PBE+D3 run on In4Al2As3Sb3 (P3m1), Ge substituting for Sb (site 3 of 3), 1 in 9 (remark: doubtful: it includes the strain energy of another functional's geometry) finished: substitution energy E_sub = 0.80 eV
revPBE+D3(BJ) run on NaCl-type InTe, (110) face, 8.7-Å-thick slab (remark: doubtful) finished: γ_surf = 0.61 J m-2
PW91 run on tetragonal MnFePdNi (P4mm), (110) face, 5.7-Å-thick slab finished: electron work function = 4.29 eV
DFT-r2SCAN run on zinc-blende GaN (F-43m), (110) surface, 11.1 Å film finished: avg. NN distance rNN = 1.911 Å, vertical distance between the film's topmost and bottommost nuclei = 9.585 Å, min. internuclear distance = 1.840 Å